Crystal	Case	Functional	Remark	Result
interstitial O near the interface of SiO2 on Si0.75Ge0.25(110) strained to Si	0.3 Å into the Si0.75Ge0.25 from interface 1, 2 Si neighbours at charge 0, 2 Si at charge -2	HSE06	one site in one model; one charge is only metastable; its rebonding leaves an atom further out short of a bond; this method missed its lab check	(-1/-2) charge transition level above the a-SiO2 VBM 4.73 eV; EC − Et (-1/-2, a-SiO2) 2.74 eV
Si vacancy near the SiO2/4H-SiC(1-100) interface	4-fold C-coordinated site in 4H-SiC, 5.6 Å away from interface 2	HSE06	one site in one model; a metastable level; the defect moves or rebonds away from this site; this method missed its lab check	(0/-1) charge transition level above the a-SiO2 VBM 4.54 eV; EC − Et (0/-1, a-SiO2) 2.93 eV